Task: estimate the rSCAN result for GaAl2P3 in I-4m2 (remark: doubtful).
Answer: electron effective mass m* 0.34 mₑ

Task: estimate the LDA result for PCl3 in P63 (remark: doubtful).
Answer: electron effective mass m* 1.19 mₑ

Task: estimate the PBE result for SnSi4C5 in I-4m2.
Answer: electron effective mass m* 0.30 mₑ

Task: estimate the PBEsol result for BaPbZr2O6 in I4mm (+1% strain along the [100] axis, no transverse cell relaxation).
Answer: electron effective mass m* 0.58 mₑ

Task: estimate the r²SCAN+rVV10 result for TaVMoO8 in Cm (+2% axial strain in the [001] direction).
Answer: electron effective mass m* 1.30 mₑ

Q: What does PBE+D3(BJ)-ATM give for InSc3N4 in P-6m2?
A: The electron effective mass m* is 0.26 mₑ.

Task: estimate the TPSS result for a sheet of As4Se4BrClI2 (+1.5% uniaxial strain along the shortest lattice vector) (remark: doubtful: the k-points may have missed a band edge, or a crossing of bands).
Answer: electron effective mass m* 0.40 mₑ

Q: What does PBE give for SnHf5N8 in R-3m?
A: The electron effective mass m* is 0.32 mₑ.

Q: What does PBEsol give for Zn6GaAl3O12 in Cm?
A: The electron effective mass m* is 0.25 mₑ.

Q: What does LDA give for Al7P2As5 in R3m (-0.5% (0001) biaxial strain) (remark: doubtful)?
A: The electron effective mass m* is 0.36 mₑ.

Q: What does r2SCAN give for ScTaO4 in Pc?
A: The electron effective mass m* is 1.31 mₑ.

Task: estimate the LDA result for Mg7PbSe6Te2 in Amm2.
Answer: electron effective mass m* 0.67 mₑ

Q: What does PW91 give for SrCaTi2O6 in P4/mmm?
A: The electron effective mass m* is 0.52 mₑ.

Q: What does GFN1-xTB (tight binding) give for PbSi2N4 in Cc?
A: The electron effective mass m* is 0.48 mₑ.

Q: What does LDA give for In2Si2O7 in C2/m (-3% biaxial strain in the (100) plane)?
A: The electron effective mass m* is 0.38 mₑ.

Task: estimate the PBE result for Cd2Zn3S5 in R3m.
Answer: electron effective mass m* 0.14 mₑ